Simulation summary

intermetallic Ti₄Nb₃Al₉ (#123), neutral Ti-on-Al antisite defect (Ti_Al) (next to 8 Al and 4 Ti), calculated in a cell of 32 atoms by LAK → average DOS within approximately ±0.4 eV of the Fermi level 0.561 states/eV per atom
anatase IrO₂ (#141) by DFT-PBEsol → average DOS within approximately ±0.4 eV of the Fermi level 0.525 states/eV per atom
ordered SnS₁.₅Te₀.₅ (#156) by r2SCAN+rVV10 → average DOS within approximately ±0.4 eV of the Fermi level 0.227 states/eV per atom
Ti₂Te₂P, B substitutional on P (B_P) in a sheet, 14.3% B doping by DFT-PBEsol → average DOS within approximately ±0.4 eV of the Fermi level 0.521 states/eV per atom
alpha-MoSi2 (I4/mmm), As substituting for Si, 1 in 18 by DFT-PBE → average DOS within approximately ±0.4 eV of the Fermi level 0.168 states/eV per atom
Al₄HfZrC₅ (aluminum hafnium zirconium carbide) (#160), N substitutional on C (N_C) (site 4 of 5), substituted fraction x = 1/15 by DFT-r2SCAN → average DOS within approximately ±0.4 eV of the Fermi level 0.084 states/eV per atom
intermetallic IrPt (#166), neutral Pt-on-Ir antisite defect (Pt_Ir), calculated in a cell of 32 atoms by optB88-vdW → average DOS within approximately ±0.4 eV of the Fermi level 1.319 states/eV per atom
intermetallic Hf₅GaSn₃ (#193), Ti substitutional on Hf (Ti_Hf) (8-fold site), substituted fraction x = 1/20 by DFT (LDA) → average DOS within approximately ±0.4 eV of the Fermi level 0.569 states/eV per atom